{"compound": "reaction Ru(Me-amd)2(CO)2* → Ru(CH3NC(CH3)NCH2)(Me-amd)(CO)2* + H* on Ru(0001) precovered with 7.5 O per nm²", "system": "1.59 nm² cell, Me-amd: N,N'-dimethylacetamidinate", "method": "RPBE//rev-vdW-DF2", "remark": "the clean surface was searched harder than the layer", "ΔETS relative to the clean surface (gas-phase reference for both) [eV]": 1.75}